First-principles data

rock-salt ScBi by DFT-PBE -> volume per atom 27.4 A^3/atom
WCo2Al (Fm-3m), moments aligned ferromagnetically by DFT-PBEsol -> formation energy from the elements -0.18 eV per atom
ScAl3O6 (R-3) by DFT-PBEsol -> bulk modulus B 180 GPa
Pt2NiCuAl5 (P3m1), at 4.5 GPa by RPBE -> volume per atom 16.5 A^3/atom
Ba2SnPbO6 (P4/mmm) by DFT (LDA) (remark: doubtful) -> electronic density of states near the Fermi level (within about 0.2 eV) 0.057 states/eV per atom
In3AlP4 (R3m), ε_biax = +1% in the (0001) plane by DFT-PBEsol (remark: doubtful) -> static dielectric constant 13.5
GeSi2N4 (Pm) by DFT-PBEsol -> orientationally averaged effective hole mass (harmonic average) 1.155 m_e
HfMoSe4, nanosheet, with the lattice vectors of VMoSe4 by vdW-DF-cx -> electronic density of states near the Fermi level (within about 0.2 eV) 0.551 states/eV per atom